First-principles data

Formula & Functional & Remark & Valence offset (film less substrate) [eV] & Conduction offset (film less substrate) [eV] \\
\hline
Si(100) covered by LaOCl(001) & r2SCAN+rVV10 with HSE06 band edges & - & -3.58 & 0.910 \\
LaBr₃(112̄0) covered by BaS(100) & r2SCAN+rVV10 with HSE06 band edges & - & 2.54 & 1.20 \\
Ba₃As₂O₈(011̄2) covered by NaCl(100) & r2SCAN+rVV10 with HSE06 band edges & - & 0.116 & 0.532 \\
BaCeO₃(010) covered by ZnTe(100), coincidence cell 2 & r2SCAN+rVV10 with HSE06 band edges & - & 1.77 & -0.0989 \\
BiOI(001) covered by MgBr₂(0001) & r2SCAN+rVV10 with HSE06 band edges & - & -1.07 & 2.38 \\
GeAsSe(001) covered by cubic BN(100) & r2SCAN+rVV10 with HSE06 band edges & - & 0.660 & 4.18 \\
HfSe₃(001) covered by GaP(110), coincidence cell 2 & r2SCAN+rVV10 with HSE06 band edges & - & 0.0753 & 1.46 \\
Y₃Al₅O₁₂(110) covered by cubic CdS(110) & r2SCAN+rVV10 with HSE06 band edges & - & 1.78 & -2.35 \\
Mg₂Ge(110) covered by Gd₂O₃(110) & r2SCAN+rVV10 with HSE06 band edges & 4f levels left out & -3.86 & 1.12 \\
BaAl₂Te₄(100) covered by BPO₄(100) & r2SCAN+rVV10 with HSE06 band edges & - & -6.53 & 1.09 \\
Pnma BeAl2O4(101) on Cm ScAl3N4(010) [wurtzite (11-20)] & r2SCAN+rVV10 with HSE06 band edges & - & -1.39 & 1.97 \\
AlAs(110) covered by CuAlSe₂(110) & r2SCAN+rVV10 with HSE06 band edges & - & -0.219 & 0.110 \\
Rb₂Se(111) covered by Rb₂S(111) & r2SCAN+rVV10 with HSE06 band edges & - & -0.238 & 0.0908 \\
Pnma ScAlO3(100) on F-43m GaAs(110) & r2SCAN+rVV10 with HSE06 band edges & - & -3.63 & 1.60 \\
I4/mmm OsAl2(001) on I-42m Cu2CdSnTe4(001) & r2SCAN+rVV10 with HSE06 band edges & - & -0.182 & 0.340 \\
Sc₂O₃(100) covered by CsF(100) & r2SCAN+rVV10 with HSE06 band edges & - & -1.91 & -0.247 \\